{"formula": "Si5Ge7N16", "sg": "P1", "case": "neutral N vacancy (site 14 of 16), 28-atom cell", "xc": "PBEsol", "remark": "doubtful", "total magnetization of the cell [Bohr magnetons]": 0.498, "maximum site-projected spin moment [Bohr magnetons]": 0.117}
{"formula": "Li4HF3", "sg": "Pm-3m", "case": "neutral H vacancy, 32-atom cell", "xc": "LDA", "total magnetization of the cell [Bohr magnetons]": 1, "maximum site-projected spin moment [Bohr magnetons]": 0.030}
{"formula": "monoclinic Ni3Se4O10Cl2", "sg": "C2/m", "case": "iron atom occupying a nickel lattice site (FeNi) (site 1 of 2), Fe doping level: 16.7%", "xc": "AM05+U", "remark": "not the ground state", "total magnetization of the cell [Bohr magnetons]": 14, "maximum site-projected spin moment [Bohr magnetons]": 3.754}
{"formula": "chalcopyrite AgAlSe2", "sg": "I-42d", "case": "phosphorus atom occupying a selenium lattice site (PSe), substitution level 1/16", "xc": "PBEsol", "total magnetization of the cell [Bohr magnetons]": 0.995, "maximum site-projected spin moment [Bohr magnetons]": 0.229}
{"formula": "defect chalcopyrite ZnAl2Te4", "case": "lead atom occupying an aluminum lattice site (PbAl) (site 2 of 2), substitution level 1/10", "xc": "PBEsol", "total magnetization of the cell [Bohr magnetons]": 0.995, "maximum site-projected spin moment [Bohr magnetons]": 0.096}
{"formula": "orthorhombic ordered Ba0.5Ca0.5O", "sg": "Pnma", "case": "yttrium atom occupying a barium lattice site (YBa), substitution level 1/8", "xc": "r²SCAN", "total magnetization of the cell [Bohr magnetons]": 1, "maximum site-projected spin moment [Bohr magnetons]": 0.068}
{"formula": "tetragonal CsO4Br", "sg": "I4_1/amd", "case": "neutral vacant bromine site (VBr), cell size N_atoms = 24", "xc": "r²SCAN", "remark": "doubtful: the run may have ended in a false, metastable or unconverged electronic or spin state", "total magnetization of the cell [Bohr magnetons]": 3, "maximum site-projected spin moment [Bohr magnetons]": 0.521}
{"formula": "2H-WTe2", "case": "tin atom occupying a tellurium lattice site (SnTe), substitution level 1/16", "xc": "r²SCAN+rVV10", "remark": "doubtful", "total magnetization of the cell [Bohr magnetons]": 0.222, "maximum site-projected spin moment [Bohr magnetons]": 0.032}
{"formula": "ScOBr", "case": "neutral Sc-on-Br antisite in a sheet, 24-atom cell", "xc": "PBEsol+SOC", "total magnetization of the cell [Bohr magnetons]": 2, "maximum site-projected spin moment [Bohr magnetons]": 0.689, "maximum magnitude of the site-projected orbital moment [Bohr magnetons]": 0.008}
{"formula": "tetragonal HfTi2NbN4", "sg": "P4mm", "case": "iron atom occupying a titanium lattice site (FeTi) (site 1 of 2), substitution level 1/8", "xc": "HSE12s", "remark": "doubtful: the k-mesh, or the interpolation on it, may be too coarse", "total magnetization of the cell [Bohr magnetons]": 4.296}
{"formula": "cubic ordered Sr0.75Ca0.25O", "sg": "Pm-3m", "case": "phosphorus atom occupying an oxygen lattice site (PO) (next to 2 Ca and 4 Sr), substitution level 1/16", "xc": "r²SCAN+D3(BJ)-ATM", "total magnetization of the cell [Bohr magnetons]": 1, "maximum site-projected spin moment [Bohr magnetons]": 0.592}
{"formula": "rhombohedral double perovskite Ba2BiTaO6", "case": "lutetium atom occupying a tantalum lattice site (LuTa), substitution level 1/4", "xc": "r²SCAN", "remark": "doubtful", "total magnetization of the cell [Bohr magnetons]": 1.977}
{"formula": "orthorhombic SrPtO3", "sg": "Cmcm", "case": "neutral vacant platinum site (VPt), cell size N_atoms = 30", "xc": "PBEsol+SOC", "remark": "doubtful: the moment doesn't fit the electron count, so bands are partly filled on this k-mesh", "total magnetization of the cell [Bohr magnetons]": 1.619, "maximum site-projected spin moment [Bohr magnetons]": 0.290, "maximum magnitude of the site-projected orbital moment [Bohr magnetons]": 0.010}
{"formula": "rhombohedral TlSnCl3", "sg": "R-3", "case": "neutral antisite thallium on the tin sublattice (TlSn), cell size N_atoms = 30", "xc": "r²SCAN+rVV10", "total magnetization of the cell [Bohr magnetons]": 1, "maximum site-projected spin moment [Bohr magnetons]": 0.290}
{"formula": "rhombohedral HgZn5Te6", "sg": "R3", "case": "neutral antisite zinc on the tellurium sublattice (ZnTe) (site 2 of 4), cell size N_atoms = 24", "xc": "PBEsol", "remark": "doubtful: the moment doesn't fit the electron count, so bands are partly filled on this k-mesh", "total magnetization of the cell [Bohr magnetons]": 0.518, "maximum site-projected spin moment [Bohr magnetons]": 0.077}
{"formula": "orthorhombic In5AlP4Sb2", "sg": "Pmm2", "case": "neutral antisite indium on the phosphorus sublattice (InP) (site 1 of 3), cell size N_atoms = 24", "xc": "r²SCAN+D3(BJ)", "remark": "doubtful", "total magnetization of the cell [Bohr magnetons]": 0.224, "maximum site-projected spin moment [Bohr magnetons]": 0.028}
{"formula": "matlockite-type BiOBr", "case": "neutral vacant bromine site (VBr), cell size N_atoms = 24", "xc": "rev-vdW-DF2", "remark": "doubtful: the moment doesn't fit the electron count, so bands are partly filled on this k-mesh", "total magnetization of the cell [Bohr magnetons]": 0.629, "maximum site-projected spin moment [Bohr magnetons]": 0.044}
{"formula": "Fr2Na3Br5", "sg": "C2/m", "case": "neutral O interstitial, 30-atom cell", "xc": "LAK", "total magnetization of the cell [Bohr magnetons]": 2}
{"formula": "zinc-blende BP", "case": "chromium atom occupying a boron lattice site (CrB), substitution level 1/27", "xc": "r²SCAN", "total magnetization of the cell [Bohr magnetons]": 3, "maximum site-projected spin moment [Bohr magnetons]": 2.439}
{"formula": "trirutile MgBi2O6", "case": "niobium atom occupying a magnesium lattice site (NbMg), substitution level 1/4", "xc": "HSEsol", "remark": "doubtful", "total magnetization of the cell [Bohr magnetons]": 0.250, "maximum site-projected spin moment [Bohr magnetons]": 0.026}
{"formula": "In6N4PAs", "sg": "P3m1", "case": "neutral P-on-In antisite (site 2 of 6), 36-atom cell", "xc": "PBEsol", "remark": "doubtful", "total magnetization of the cell [Bohr magnetons]": 0.215, "maximum site-projected spin moment [Bohr magnetons]": 0.021}
{"formula": "β-OsP4", "case": "sulfur atom occupying a phosphorus lattice site (SP) (site 4 of 6), substitution level 1/36", "xc": "LDA", "remark": "doubtful: the moment doesn't fit the electron count, so bands are partly filled on this k-mesh", "total magnetization of the cell [Bohr magnetons]": 0.862, "maximum site-projected spin moment [Bohr magnetons]": 0.176}
{"formula": "Ba3HfTi2O9", "sg": "P-3m1", "case": "Ga substituting for Ti, 1 in 6", "xc": "HSE06", "remark": "doubtful", "total magnetization of the cell [Bohr magnetons]": 0.998}
{"formula": "MnC6N6H8O2", "sg": "C2/m", "case": "neutral H vacancy (site 3 of 3), 46-atom cell", "xc": "r²SCAN+rVV10", "total magnetization of the cell [Bohr magnetons]": 11, "maximum site-projected spin moment [Bohr magnetons]": 4.383}
{"formula": "zinc-blende InN", "case": "sodium atom occupying an indium lattice site (NaIn), substitution level 1/16", "xc": "r²SCAN+D4", "total magnetization of the cell [Bohr magnetons]": 2.002, "maximum site-projected spin moment [Bohr magnetons]": 0.341}
{"formula": "monoclinic fergusonite LuNbO4", "case": "erbium atom occupying a lutetium lattice site (ErLu), substitution level 1/4", "xc": "HSE06", "total magnetization of the cell [Bohr magnetons]": 3, "maximum site-projected spin moment [Bohr magnetons]": 2.955}
{"formula": "orthorhombic MgSiN2", "sg": "Pna2_1", "case": "rhenium atom occupying a magnesium lattice site (ReMg), Re doping level: 25%", "xc": "r²SCAN+D3(BJ)-ATM", "total magnetization of the cell [Bohr magnetons]": 1}
{"formula": "monoclinic TlAlF4", "sg": "C2/c", "case": "neutral vacant fluorine site (VF) (2-fold site), cell size N_atoms = 24", "xc": "PBEsol", "total magnetization of the cell [Bohr magnetons]": 0.959, "maximum site-projected spin moment [Bohr magnetons]": 0.032}
{"formula": "TlZnCl3", "sg": "Cc", "case": "neutral Cl vacancy (site 2 of 3), 30-atom cell", "xc": "r²SCAN", "total magnetization of the cell [Bohr magnetons]": 1, "maximum site-projected spin moment [Bohr magnetons]": 0.154}
{"formula": "rhombohedral ScCr2AlS6", "sg": "R3", "case": "neutral antisite aluminum on the chromium sublattice (AlCr) (site 2 of 2), cell size N_atoms = 30", "xc": "rSCAN", "total magnetization of the cell [Bohr magnetons]": 15, "maximum site-projected spin moment [Bohr magnetons]": 3.030}
{"formula": "rhombohedral Mg2CrCo3S8", "sg": "R-3m", "case": "neutral vacant magnesium site (VMg), cell size N_atoms = 28", "xc": "MS-B86bl", "remark": "not the ground state", "total magnetization of the cell [Bohr magnetons]": 4.011, "maximum site-projected spin moment [Bohr magnetons]": 2.891}
{"formula": "rock-salt SrO", "sg": "Fm-3m", "case": "rubidium atom occupying a strontium lattice site (RbSr), substitution level 1/16", "xc": "r²SCAN", "total magnetization of the cell [Bohr magnetons]": 0.999, "maximum site-projected spin moment [Bohr magnetons]": 0.133}